We ran r²SCAN+rVV10 on BaHg2ZnTe4 (space group No. 121) and found that its mass per unit volume is 7.14 g/cm^3, its ΔE vs. competing phases is 79 meV per atom, its cohesive energy (E_coh) is 2.59 eV per atom and its DOS(EF) is 0.09 per eV per atom. When Zn2(BF4)As (space group No. 5) is calculated with r²SCAN+rVV10, the net magnetization is 0.00 μ_B/atom.